First-principles data

O DB with two Hf back bonds near the amorphous HfO2/monolayer WSe2 interface, 1.5 Å into the amorphous HfO2 from interface 1; TASK (remark: one site in one model; shallow levels aren't counted; a metastable neutral radical may be missing); stable charge across the gap of monolayer WSe2: -1 e